First-principles data

When Cu₆Sn₅(100) on an Os(0001) substrate is calculated with r2SCAN+rVV10, the work of separation is 3.27 J/m², the shortest distance across is 2.53 Å and the contact potential is -0.886 eV.

We ran r2SCAN+rVV10 on Ag(111) on a WO₃(001) substrate and found that its spacing is 1.90 Å.

We ran r2SCAN+rVV10 on Rb₂O(111) on a TiO₂(101) (P4₂/mnm) substrate and found that its work of separation is 0.481 J/m², its shortest distance across is 2.80 Å and its interface dipole is -3.02 eV.

We ran r2SCAN+rVV10 with HSE06 band edges on the RbNdSe₂(0001)/InP(111)A heterojunction, lattice match 2 (remark: 4f levels left out) and found that its valence offset (film less substrate) is 1.26 eV and its conduction offset (film less substrate) is 2.38 eV.

When the CuInO₂(11-20)/WSe₂(0001) heterojunction is calculated with r2SCAN+rVV10 with HSE06 band edges, the valence offset (film less substrate) is 0.101 eV and the conduction offset (film less substrate) is 0.372 eV.

When P63/mmc LiO(11-20) on F-43m CdSe(110) is calculated with r2SCAN+rVV10 with HSE06 band edges, the valence offset (film less substrate) is -1.08 eV and the conduction offset (film less substrate) is 1.89 eV.

We ran DFT (r2SCAN) on AgPt on amorphous ZrO2 (remark: a learned potential made the glass; this method failed a lab check: effective work function on HfO₂) and found that its effective work function is 4.50 eV.

We ran r2SCAN+rVV10 on I-42d AgAlTe2(101) on P-3m1 HfS2(0001) and found that its work of separation is 0.187 J/m², its shortest distance across is 3.50 Å and its interface dipole is -0.121 eV.